{"formula": "Nb2C", "sg": "Pnma", "xc": "PBEsol", "density of states within about 0.4 eV of the Fermi energy [states/eV per atom]": 0.448}
{"formula": "ordered Sn0.5Ge0.5O2(010) surface", "sg": "P21212", "case": "film thickness 10.2 Å", "xc": "PBEsol", "ionisation energy [eV]": 7.48}
{"formula": "2H β-GaSe", "case": "cadmium-on-gallium substitution, 1/16 substitution", "xc": "r²SCAN+D3(BJ)", "remark": "doubtful: the moment doesn't fit the electron count, so bands are partly filled on this k-mesh", "net spin magnetic moment per cell [μ_B]": 0.557, "largest local magnetic moment (spin contribution) [μ_B]": 0.041}
{"formula": "ordered Cd0.5Zn0.5Se", "sg": "P3m1", "case": "phosphorus-on-selenium substitution (next to 3 Cd and 1 Zn), 1/18 substitution", "xc": "WC", "remark": "doubtful", "net spin magnetic moment per cell [μ_B]": 0.484, "largest local magnetic moment (spin contribution) [μ_B]": 0.175}
{"formula": "B2AsSb", "sg": "R3m", "xc": "LDA", "formation energy [eV/atom]": 0.22}
{"formula": "CsRbSnCl6", "sg": "F-43m", "xc": "PBEsol", "GH [GPa]": 6.61, "polycrystalline Young's modulus (Hill) [GPa]": 16.75, "highest Gamma-point phonon wavenumber of the calculated cell [1/cm]": 295.1, "mixing energy relative to Cs2SnCl6 and Rb2SnCl6 in the Fm-3m structure [meV atom⁻¹]": 1.546, "Poisson's ratio νH in the Hill approximation": 0.267, "speed of sound (longitudinal, polycrystalline) [km/s]": 2.467}
{"formula": "SrLaSi4", "sg": "P2/c", "xc": "MACE-MPA-0 (machine-learned potential)", "atomic volume [Å³ per atom]": 22.0}
{"formula": "CrSb", "case": "(10-10) slab, t ≈ 10 Å, outermost Sb atoms replaced with Ge", "xc": "PBEsol", "electron work function [eV]": 4.44}
{"formula": "B20 MnSi", "sg": "P213", "xc": "PBEsol", "remark": "doubtful: it includes the strain energy of another functional's geometry", "formation energy [eV/atom]": -0.56, "lab value": "formation enthalpy = -58.62 kJ/mol"}
{"formula": "Si7P", "sg": "Amm2", "case": "intermediate pair configuration", "xc": "PBE", "pair association energy (negative favors association) [eV]": 0.084}
{"formula": "CdZn2Se3", "sg": "P63mc", "xc": "PBEsol", "atomic volume [Å³ per atom]": 24.2}
{"formula": "WC-type NbN(11-20) surface", "case": "film thickness 7.4 Å", "xc": "PBE", "surface energy per unit area [J m⁻²]": 2.86}
{"formula": "rock-salt TlBr(001) surface", "sg": "Fm-3m", "case": "film thickness 13.5 Å", "xc": "PBE", "ionisation energy [eV]": 5.44}
{"formula": "ScMnNi2P2", "sg": "Pmc21", "xc": "PBEsol", "net magnetization [μB/atom]": 0.57}
{"formula": "Ga5AlN6", "sg": "R3", "xc": "r2SCAN", "lattice parameter a [Å]": 5.497, "c lattice constant [Å]": 15.48}
{"formula": "Fe2CoNiB4", "sg": "Pm", "case": "gallium-on-iron substitution (site 2 of 2), 25% Ga-doped", "xc": "PBEsol", "lattice parameter a [Å]": 3.937, "length of lattice vector b [Å]": 2.972, "c lattice constant [Å]": 5.424, "mean distance between the dopant and its 7 nearest neighbours [Å]": 2.241, "ΔV/V (per-atom volumes) [%]": 3.531}